Computed values

[r2SCAN+rVV10] Al2RhC4O4Cl7 (space group P-1): per-atom electron population of the occupied Al(3p) states = 0.8, normalized first moment of the occupied Al 3p projected density of states about the VBM = -3.22 eV, per-atom electron population of the occupied Rh(4d) states = 8.0, normalized first moment of the occupied Rh 4d projected density of states about the VBM = -2.43 eV, per-atom electron population of the occupied C(2p) states = 2.0, normalized first moment of the occupied C 2p projected density of states about the VBM = -6.34 eV
[DFT-r2SCAN] La2RuCu3Ga4 (space group P-4m2): per-atom electron population of the occupied La(5d) states = 2.1, mean energy of the filled lanthanum 5d states measured from the Fermi level = -2.48 eV, per-atom electron population of the occupied La(4f) states = 0.2, mean energy of the filled lanthanum 4f states measured from the Fermi level = -1.69 eV, per-atom electron population of the occupied Ru(4d) states = 7.5, mean energy of the filled ruthenium 4d states measured from the Fermi level = -2.04 eV